First-principles data

L10 MnPt, +1% (100) biaxial strain by HSE03 → highest spin moment of any atom 4.273 Bohr magnetons [lab value: unstrained MnPt (tetragonal, P4/mmm): ordered moment = 4.3 μB (for Mn, 290 K)]
AsCoCu (space group F-43m, No. 216) by PBEsol → heat of formation 0.04 eV/atom
AgBa2O6Sb (space group I4/m, No. 87), uniaxial strain ε = -1.2% along [001] by PBEsol → E(ε) − E(0) 0.492 meV per atom, uniaxial stress (tension positive) -0.909 GPa
Ni2Pd2Pt3 (space group I4mm, No. 107) by BLYP → density of states N(E) averaged over approximately E_F ± 0.2 eV 1.612 states/eV per atom, near-E_F spin polarization -18.87 %, highest spin moment of any atom 0.666 Bohr magnetons
Mn7O12Sr (space group Im-3, No. 204), -2% (001) biaxial strain by r²SCAN → net spin moment 1.35 μB per atom
Al3Ir3Ni2Ti2 (space group P4mm, No. 99) by LDA → density of states N(E) averaged over approximately E_F ± 0.2 eV 0.691 states/eV per atom
ordered Ta1.5Nb0.5O5 (space group P1, No. 1), uniaxial strain ε = +3% along [100] by DD-RSH-CAM → calculated lowest direct bandgap 5.331 eV
PuMg2 (space group Fd-3m) by r²SCAN (remark: doubtful; without LO-TO splitting) → maximum zone-center phonon frequency (no LO-TO splitting) 331 cm⁻¹
CClF3 (space group Cmc21, No. 36), at a pressure of 3 GPa by PBEsol+D3(BJ) (remark: doubtful) → directionally averaged hole effective mass (harmonic mean) 3.066 mₑ
Co5Mo (space group Cmmm, No. 65), -3% (100) biaxial strain by r²SCAN (remark: doubtful) → E(ε) − E(0) 18.02 meV per atom
NbPt2S6 (space group C2/m, No. 12) by LDA → density of states N(E) averaged over approximately E_F ± 0.2 eV 0.597 states/eV per atom
Y3MnAl3Sn2 (space group P-62m) by PBEsol → average volume per atom 21.1 Å³ per atom
CaBeP2Te3Se3 (space group P1) by r2SCAN+D3(BJ) (remark: doubtful) → directionally averaged hole effective mass (harmonic mean) 0.622 mₑ
Au2MnGeSe4 (space group I-42m) by r²SCAN → density ρ 6.901 g/cm³, mean NN distance 2.476 Å, unit-cell parameter a 5.821 Å, unit-cell edge length c 11.89 Å, ⟨d⟩ from the Au site to its 4 NNs 2.593 Å
C8H7NO2 (space group P21, No. 4) by LDA (remark: doubtful) → directionally averaged hole effective mass (harmonic mean) 2.353 mₑ
FeO4Rh (space group I41md, No. 109) by PBEsol → calculated energy band gap 0.00 eV